Simulation summary

* low-density a-InGaZnO4 model with ρ = 4.75 g·cm⁻³, In atom (with a share of the trapped electrons; neighbours O at 2.16, 2.19 and 2.30 Å; nearest metal In at 2.90 Å; 3.25 Å from the defect) at an O vacancy holding one H (charge -1; as H on metal; the missing O was bonded to 2 In and 1 Ga; nearest metals Ga at 1.8 Å, In at 2.2 Å, Zn at 2.7 Å, Ga at 3.0 Å and In at 3.2 Å): r2SCAN meta-GGA (remark: such values missed their lab check, which had only other elements; a learned potential made the glass; it may ionize in a larger cell; metals trap two of the electrons, and in HSE06 such forms are almost never as stable as charge +1) ¹¹⁵In C_Q -324 MHz, quadrupolar asymmetry parameter ηQ 0.27